Calculated properties

monoclinic Hg2O4SrZn in P2/m, #10 / GGA-PBEsol / excess enthalpy over a mechanical mixture of R-3m HgZnO2 and R-3m HgSrO2: 73.68 meV atom⁻¹